DFT results

r2SCAN predicts that La3GdW6O24 [P1] (remark: with a line 83% as strong at 627 cm⁻¹) has a strongest IR peak position of 653 cm⁻¹.
r2SCAN+U gives Mo₈IrSc₇O₃₂ [C2/m, #12] (remark: with a line 84% as strong at 500 cm⁻¹) a strongest IR peak position of 289 cm⁻¹.